DFT results

| crystal | symmetry | case | theory | remark | result |
|---|---|---|---|---|---|
| ordered SrMg₀.₅Zn₀.₅ | R3m | (112̄0) facet, 7.1 Å thin film | r²SCAN | - | mean nearest-neighbor separation 3.036 Å; distance between the top and bottom atomic planes of the slab 5.057 Å; minimum distance between any two atoms 2.636 Å |
| CsMnBr3 | P63/mmc | neutral Br vacancy, 30-atom cell | HSE | not the ground state | computed largest energy gap near the Fermi level 3.234 eV; total spin magnetic moment of the cell 29 μ_B; largest atomic spin magnetic moment 4.458 μ_B |
| Rb₂IrF₆ (rubidium iridium fluoride) | Fm3̄m | neutral vacant rubidium site, 36 atoms/cell | GGA-PBEsol | - | total spin magnetic moment of the cell 5 μ_B; largest atomic spin magnetic moment 0.590 μ_B |
| Ti-Rh-Pd compound Ti₅RhPd₄ | P4/mmm | titanium-site hafnium (site 3 of 3), substitution level 1/20 | r²SCAN+SOC | - | electronic density of states near the Fermi level (within about 0.4 eV) 1.143 states/eV per atom |
| ordered TiTa₀.₅Nb₁.₅ | P1̄ | (010) facet, 5.3 Å thin film | SOGGA | - | workfunction 3.69 eV |
| La2Ru5Si4 | Fmmm | Au substituting for Ru (site 2 of 3), 20% Au | OFR2 | - | electronic density of states near the Fermi level (within about 0.4 eV) 0.494 states/eV per atom |
| ζ′-SnAu₅ | - | tin-site vanadium, substitution level 1/4 | HSE | - | electronic density of states near the Fermi level (within about 0.4 eV) 0.256 states/eV per atom; spin polarization near the Fermi level 3.64 %; total spin magnetic moment of the cell 2.608 μ_B; largest atomic spin magnetic moment 2.475 μ_B |
| RbHgTlCl₆ (rubidium mercury thallium chloride) | P312 | - | HSE | - | average electron effective mass 0.79 m_e |
| MgCdZn₂S₄ (magnesium cadmium zinc sulfide) | P3m1 | - | GGA-PBEsol | - | C13 45.41 GPa; C33 120.6 GPa; C44 19.63 GPa; polycrystalline Poisson's ratio ν (Hill average) 0.343 |
| α-rubidium azide | - | rubidium-site cesium, substitution level 1/8 | PBEsol+D3(BJ) | doubtful: it includes the strain energy of another functional's geometry | substitution energy E_sub -0.02 eV |
| Pd-Au-Cu compound Pd₂AuCu₂ | C2/m | (001) facet, 4.3 Å thin film | r²SCAN+SOC | doubtful: it includes the strain energy of another functional's geometry | γ_surf 1.78 J m-2 |
| Ge₂BiInTe₅ | P3m1 | indium-site lead, substitution level 1/4 | HISS | - | electronic density of states near the Fermi level (within about 0.4 eV) 0.151 states/eV per atom |